| compound | space group | functional | remark | ΔEf [eV per atom] |
|---|---|---|---|---|
| Sr₂ZrSnO₆ | I4/m | DFT (PBE) | - | -2.8 |
| WRe₃S₄Te₄ | R3m | DFT-LDA | - | -0.5 |
| ordered ReS₁.₂₅Se₀.₇₅ | P3m1 | DFT (r2SCAN) | doubtful: it includes the strain energy of another functional's geometry | -0.2 |
| WMo₂VSe₈ | Pm | SevenNet-l3i5 (machine-learned potential) | doubtful: it includes the strain energy of another functional's geometry | -0.5 |